Relaxed structures from a DFT study of the gas-phase ligand exchange MoO2F2 + Al(N(CH3)2)3 → MoO2(N(CH3)2)F + Al(N(CH3)2)2F

They can include metastable forms and fragments. Learned potentials proposed many of the starting structures.

The products' complex (1 Al, 6 C, 2 F, 18 H, 1 Mo, 3 N and 2 O atoms, singlet), relaxed in ωB97X-D3(BJ):
33
pbc="F F F"
Mo 0.015 2.101 -0.247
F 1.059 -1.067 -3.021
F -0.988 0.411 -1.69
O -0.384 3.098 -1.531
O 0.999 2.959 0.806
Al 0.287 -0.738 -1.577
C 0.494 -3.456 -0.763
H -0.283 -4.233 -0.905
H 1.13 -3.458 -1.662
H 1.12 -3.778 0.095
N -0.086 -2.146 -0.554
C -0.957 -2.093 0.597
H -1.799 -2.811 0.516
H -0.424 -2.332 1.542
H -1.394 -1.088 0.706
C -1.375 1.49 2.293
H -0.338 1.622 2.627
H -1.733 0.504 2.637
H -1.999 2.269 2.764
N -1.463 1.57 0.84
C -2.827 1.467 0.332
H -3.468 2.23 0.807
H -3.24 0.469 0.562
H -2.847 1.603 -0.755
C 2.448 1.14 -1.571
H 3.172 0.352 -1.83
H 1.989 1.497 -2.503
H 2.979 1.974 -1.083
N 1.406 0.589 -0.671
C 2.013 0.07 0.57
H 2.609 0.853 1.066
H 2.658 -0.794 0.343
H 1.228 -0.275 1.257

An intermediate (1 Al, 6 C, 2 F, 18 H, 1 Mo, 3 N and 2 O atoms, singlet), relaxed in ωB97X-D3(BJ):
33
pbc="F F F"
Mo 1.611 0.157 -2.52
F 1.436 1.379 -0.688
F 2.059 1.854 -3.131
O 2.92 -0.741 -2.028
O 1.07 -0.567 -3.923
Al 0.336 0.403 0.303
C 0.752 -0.58 2.917
H 0.352 -1.533 3.32
H 1.645 -0.322 3.52
H 0 0.203 3.091
N 1.074 -0.683 1.505
C 2.136 -1.639 1.264
H 3.035 -1.408 1.868
H 2.456 -1.631 0.212
H 1.832 -2.675 1.521
C -1.194 0.101 -2.052
H -2.081 -0.023 -1.414
H -1.034 1.186 -2.165
H -1.378 -0.342 -3.043
N -0.014 -0.529 -1.414
C -0.167 -1.994 -1.379
H 0.723 -2.455 -0.936
H -0.311 -2.392 -2.397
H -1.04 -2.258 -0.761
C -2.204 0.844 1.484
H -3.126 0.848 0.865
H -2.012 -0.2 1.781
H -2.439 1.41 2.408
N -1.069 1.397 0.777
C -1.295 2.758 0.343
H -2.167 2.842 -0.341
H -1.494 3.436 1.197
H -0.414 3.152 -0.188

The reactants' complex (1 Al, 6 C, 2 F, 18 H, 1 Mo, 3 N and 2 O atoms, singlet), relaxed in ωB97X-D3(BJ):
33
pbc="F F F"
Mo -0.804 -1.175 2.472
F -1.642 -0.766 4.073
F -2.219 -2.374 2.181
O -0.27 0.454 2.057
O 0.546 -2.079 2.764
Al 0.234 0.423 0.271
C -0.279 -2.516 -0.238
H -0.905 -3.369 0.072
H -0.289 -2.454 -1.338
H 0.752 -2.689 0.091
N -0.791 -1.261 0.33
C -2.144 -0.986 -0.199
H -2.085 -0.76 -1.274
H -2.581 -0.106 0.295
H -2.805 -1.851 -0.039
C 2.825 -0.857 0.445
H 3.666 -0.439 1.034
H 2.278 -1.534 1.118
H 3.273 -1.472 -0.363
N 1.968 0.187 -0.073
C 2.718 1.165 -0.839
H 2.066 1.988 -1.167
H 3.18 0.716 -1.742
H 3.539 1.609 -0.241
C -1.617 2.599 -0.032
H -2.645 2.39 -0.4
H -1.63 2.506 1.066
H -1.404 3.66 -0.269
N -0.636 1.71 -0.611
C -0.587 1.801 -2.054
H -1.565 1.562 -2.524
H -0.306 2.817 -2.4
H 0.157 1.1 -2.468
